{"formula": "β-Si3N4(0001) (OH: 6.0 nm⁻², NH: 6.0 nm⁻²)", "case": "etch step (*N)2SiF2 + HF(g) → (*N)SiF3 + *NH (HF breaking the Si-N back bond; once the site has reacted with 1 HF; the site also has a dative bond to *NH2), 1.50 nm² cell", "xc": "r2SCAN+rVV10", "remark": "the surface is metastable, as it has a lower form", "ZPE(adsorbed reactant state) − ZPE(separated reactants) [eV]": 0.08, "ΔZPE of reaction, from isolated reactants to product [eV]": 0.13}
{"formula": "low quartz SiO2(10-10) with 7.6 vicinal silanols per square nanometre", "case": "etch step (*O)SiF3 + HF(g) → *OH + SiF4(g) (HF breaking the last Si-O back bond, with a neighbouring group of the surface as the proton's relay; once the site has reacted with 2 HF), 1.31 nm² cell", "xc": "r2SCAN+rVV10", "ZPE(adsorbed reactant state) − ZPE(separated reactants) [eV]": 0.08}